formula & system & method & remark & transition level above valence band of 4H-SiC (+1/0) [eV] & transition level above valence band of 4H-SiC (0/-1) [eV] \\
\hline
C on Si's site with added H near the interface of SiO2 on the polar faces of 4H-SiC & 5.8 Å into the 4H-SiC from interface 1, the Si face, (0001), of 4H-SiC against SiO2 & r2SCAN meta-GGA & one site in one model; the passivant doesn't stay bonded at the defect; the same calculation in HSE06 missed its lab check & 1.12 & 2.39 \\